Simulation summary

Sn2W(0001) slab [P6_222], 10.0 Å thick film / PBE / workfunction 4.20 eV
Pt2Si(101) slab [I4/mmm], 9.8 Å thick film / PBE / workfunction 4.95 eV; vs experiment: Pt2Si (I4/mmm): work function = 5.6 eV